Computed values

According to r²SCAN, triclinic CCa$_{10}$O$_{27}$P$_6$(100) surface (P1) has a surface energy of 0.7 J/m2.

At the r²SCAN+U level, cubic Cu$_3$Ga$_2$O$_{12}$W$_2$(111) surface (Pn$\bar{3}$) shows a surface energy of 1.4 J/m2.

According to r²SCAN+rVV10, orthorhombic Pb$_2$RaSe$_2$Te(010) surface (Cmcm) has a surface energy of 0.2 J/m2.

At the r²SCAN level, monoclinic MgO$_6$SrTaY(111) surface (Pc) shows a surface energy of 1.5 J/m2.

According to r²SCAN+rVV10, the (110) surface of Zr2As (P4/nmm) has a surface energy of 1.7 J/m2.

At the r²SCAN+rVV10 level, monoclinic Ag$_2$CdS$_2$Se$_2$Sn(110) surface (Pm) shows a surface energy of 0.5 J/m2.

At the r²SCAN level, orthorhombic B$_2$GdK$_3$O$_6$(112) surface (Pnma) shows a surface energy of 0.7 J/m2.

According to r²SCAN, monoclinic Ca$_2$F$_4$LiLu$_2$NaO$_8$Si$_2$(010) surface (P2$_1$) (remark: may be polar) has a surface energy of 1.0 J/m2.

According to r²SCAN+rVV10, tetragonal Cs$_2$GaN$_4$Re(213) surface (I$\bar{4}$) (remark: perhaps lowered by a distortion) has a surface energy of 0.8 J/m2.

At the r²SCAN level, the (021) surface of Cu2SiSe3 (Cc) (remark: may be polar) shows a surface energy of 0.4 J/m2.

According to r²SCAN, the (100) surface of ZnSbTe (Pnma) has a surface energy of 0.1 J/m2.

At the r²SCAN+U level, cubic Cu$_6$O$_8$Sn(110) surface (Fm$\bar{3}$m) shows a surface energy of 1.0 J/m2.

At the r²SCAN level, orthorhombic CuMnS$_2$(001) surface (Pnma) shows a surface energy of 0.3 J/m2.

At the r²SCAN level, tetragonal CsLuO$_2$(101) surface (I$\bar{4}$2d) shows a surface energy of 0.8 J/m2.

According to r²SCAN+rVV10, orthorhombic Ag$_2$CdSe$_2$SnTe$_2$(001) surface (Fmm2) has a surface energy of 0.3 J/m2.

At the r²SCAN level, monoclinic O$_6$RuSr$_2$Ta(11$\bar{1}$) surface (P2$_1$/c) shows a surface energy of 1.5 J/m2.